DFT results

Within GGA-PBEsol, Cu3 Fe1 Ta4 in P4/mmm is found to have a calculated band gap of 0.00 eV.
O3 S1 in P2_1/c ([001], [010] shear strain component = +6.75%) was studied in mBEEF, where its calculated band gap equals 6.15 eV.
Ba1 P6 Pt1 in C2/m was studied in MS2, where its calculated band gap equals 0.42 eV.
C16H28N2S2Zn in C2 was studied in r2SCAN meta-GGA, where its calculated band gap equals 2.40 eV.
Nb3 Si2 Sn2 Ti1 in P3m1 was studied in HISS, where its calculated band gap equals 0.00 eV.
Within r2SCAN meta-GGA, Al2 B1 In1 P4 in Cm is found to have a calculated band gap of 0.75 eV.
N1 Sc2 Y1 Zn1 in P4/mmm was studied in HSE06 hybrid DFT, where its calculated band gap equals 0.00 eV.
Within MS0, BTl3Al3Sb7 in R3m is found to have a calculated band gap of 0.00 eV.
As4 La2 Mn1 Pt3 in P-4m2 (antiferromagnetic order between adjacent (110) planes) was studied in GGA-PBEsol, where its calculated band gap equals 0.00 eV.
Within HSE06 hybrid DFT, La1 Mn2 N1 Si1 in Cmcm (under uniaxial strain of +1.5% in the [100] direction) (remark: doubtful: the k-points may have missed a band edge, or a crossing of bands) is found to have a calculated band gap of 0.21 eV.
Ni1 Pd2 Sn1 in P4/nmm was studied in HSE12, where its calculated band gap equals 0.00 eV.
Ba1 Sr1 Te4 Tl4 in P2/m was studied in HSE06 hybrid DFT, where its calculated band gap equals 1.54 eV.